First-principles data

DFT (PBEsol) predicts that the band of the wag of NH2 bonded to Hf (one mode per cell) at the reacting site after the step O-HfI3* + NH3 → O-HfI2(NH2)* + HI (earlier: HfI4 binds at O-H and loses I as HI) on α-cristobalite SiO2(101) surface with 4.9 single silanol groups per nm² (1.6 nm² per periodic cell) (remark: such values missed their lab check in r2SCAN+rVV10; another conformer than in r2SCAN+rVV10; the product may have lower forms; less sure, as it couples to atoms that were held) has a harmonic wavenumber of 524 cm-1.
rev-vdW-DF2 predicts that Ta on one Ti site 0.2 Å below the TiN(100) surface (remark: this method missed its lab check on pure metals; reference state: run without spin, though it may be magnetic) has a segregation energy (from the like site 4.2 Å deep, negative if this site is favored) of -0.24 eV.
r2SCAN on HSE06 geometries predicts that gold replacing aluminum (Au_Al) in w-aluminium nitride (Q = 0, S = 1, ~C1) has a net spin on all the Al atoms of 0.06 electrons, a net spin on all the Au atoms of 0.62 electrons and a net spin on all the N atoms of 1.32 electrons.
harmonic transition-state theory on rev-vdW-DF2 predicts that the reaction SiH3CH3* → CH3* + SiH3* on Si-terminated PtSi(011) (axes b < a < c) precovered with 5.1 F per nm² (slab cell with a surface area of 1.58 nm²) (remark: this method missed its lab check on clean surfaces' barriers; it may split as it lands) has a log10 of the forward rate constant in s⁻¹ (200 °C) of -10.0, a log10 of the forward rate constant in s⁻¹ (300 °C) of -6.2 and a log10 of the forward rate constant in s⁻¹ (400 °C) of -3.4.
LC-ωPBE-D3(BJ)/SMD//B3LYP-D4 predicts that the cleavage of the Si–N bond of the silicon nitride cluster model Si(NH2)2(OH)-NHSiH3 by H3PO4 in aqueous solution (2 added explicit waters, c(etchant) = 1 mol/L, associative path instead of the lowest path located) (remark: this method missed its lab check; rough, as a constrained structure stands in for a saddle; ωB97M-V's Si-N barriers are far below those from measured etch rates) has a Gibbs energy barrier at 25 °C (largest rise from the reactants or any minimum reached first) of 52.8 kJ/mol.
ωB97X-D3(BJ) predicts that the encounter complex of ScBr3 and CH3C(O)OH in the gas-phase protolysis yielding Sc(CH3C(O)O)Br2 and HBr (multiplicity = 1) has a H-Br distance (bond that the reaction forms) of 2.24 Å and a H-Br Mayer bond order (bond that the reaction forms) of 0.16.
r2SCAN meta-GGA gives the 6 Ga atoms in amorphous In-Ga-Zn oxide (In:Ga:Zn = 10:1:1) (defect-free, quenched sample 5) (remark: not checked against measurements; a learned potential made the glass) a mean initial-state Ga 1s binding-energy shift (of the 5 bonded to 4 O, relative to the mean of all) of 0.02 eV.
DD-PBE0 on HSE06 geometries gives tungsten replacing hafnium complexed with tin replacing hafnium (W_Hf–Sn_Hf) in monoclinic hafnium(IV) oxide (charge -2, spin 1, about C1 symmetry, nucleus: O with 3 Hf at 2.15 to 2.21 Å and 1 W at 2.16 Å, 2.16 Å from the atom with the most spin) an isotropic ¹⁷O hyperfine coupling a of -0.94 MHz, an axial ¹⁷O hyperfine coupling b (A∥ = a + 2b) of -2.01 MHz, a quadrupole coupling eQVzz/h of ¹⁷O of -1.58 MHz and a net spin on the atom (in its Voronoi cell) of 0.062 electrons.
r2SCAN ΔSCF on r2SCAN+rVV10 geometries gives a Cl atom (bonded to Al, and to Al of the surface; Cl-Al 2.61 Å, Cl-surface Al 2.18 Å) of intact adsorbed AlCl3 on bare amorphous Al2O3 (coverage 0.90 per nm²) (remark: not checked against measurements; one small patch, and a learned potential made the glass; partly dissociated, with a bond stretched by over 18%; a bond of the surface opens) a core-level Cl 2p3/2 binding-energy shift (relative to Cl bonded to Al in gaseous AlCl3) of -0.93 eV, an initial-state part of the Cl 2p3/2 shift (relative to Cl bonded to Al in gaseous AlCl3) of 0.11 eV and a final-state (screening) part of the Cl 2p3/2 shift (relative to Cl bonded to Al in gaseous AlCl3) of -1.04 eV.
ωB97M-V/C-PCM//B3LYP-D4 predicts that the aqueous cleavage of the Si-O bond of SiF3-OSi(OH)3 (a cluster model of SiO2) by H3PO4 (2 further explicit waters, etchant at 1 mol/L, associative path) (remark: this method missed its lab check) has a Gibbs energy of the reactant complex relative to the separated reactants (25 °C) of 13.0 kJ/mol, a Gibbs energy of the first transition state relative to the separated reactants (Si-O forms, 25 °C) of 14.2 kJ/mol, a Gibbs energy of the first intermediate relative to the separated reactants (adduct, 25 °C) of -2.3 kJ/mol, a Gibbs energy of the second transition state relative to the separated reactants (Si-O forms, 25 °C) of 27.9 kJ/mol, a Gibbs energy of the second intermediate relative to the separated reactants (adduct, 25 °C) of 10.5 kJ/mol and a Gibbs energy of the third transition state relative to the separated reactants (2 H transfers, 25 °C) of 47.6 kJ/mol.
r2SCAN meta-GGA predicts that Cu impurity at the Sigma 3 (111) symmetric tilt boundary about [1-10] in bcc W (W-site substitution at the loosest site, GB area per solute 0.70 nm²) (remark: this method missed its lab check) has a segregation energy from a substitutional site in bulk W (negative if bound) of -0.45 eV.
HSE06 on r2SCAN+rVV10 geometries predicts that monoclinic (P21/c) Hf0.5Zr0.5O2 with Se on 1.56% of the anion sites (stress-free, one quasi-random Hf16Zr16O63Se cell) (remark: not checked against measurements) has a theoretical band gap (counting any defect levels) of 4.1 eV.
HSE06 on r2SCAN geometries gives an O atom (bonded to 1 In and 3 Zn at 1.89 to 2.23 Å) in amorphous In-Ga-Zn oxide (In:Ga:Zn = 1:1:4) (defect-free, quenched sample 6) (remark: such values missed their lab check; a learned potential made the glass) a quadrupole coupling C_Q of ¹⁷O of -2.25 MHz.
DFT-LDA predicts that AlN in the flat-layer P6_3/mmc-type hexagonal structure (planarity imposed), with Be on 16.7% and Ge on 16.7% of cation sites (0 GPa, Al32Be8Ge8N48 quasirandom supercell, single configuration) (remark: not checked against measurements) has a lattice constant a of 3.204 Å and a lattice constant c of 4.245 Å.
r2SCAN+rVV10 on rev-vdW-DF2 geometries gives an ordered monolayer of the amine C12H27N (R-NH2 → RNH2*, R = dodecyl) on bare θ-TaN(0001), ending in Ta (5.38 molecules per nm², 2 per cell) (remark: this kind of calculation missed its lab check; such changes were mostly too negative) a change in work function on coating of -3.32 eV.
HSE06 on r2SCAN+rVV10 geometries gives Y/F co-substituted tetragonal Hf0.5Zr0.5O2 of space group P42/nmc, with Y on 12.5% of cation sites and F on 6.25% of anion sites (0 GPa, Hf14Zr14Y4O60F4 quasirandom supercell, single configuration) (remark: not checked against measurements) a highest filled level relative to the polar Pca21 phase's (aligned at the anions) of -0.07 eV and a lowest empty level relative to the polar Pca21 phase's (aligned at the anions) of 0.07 eV.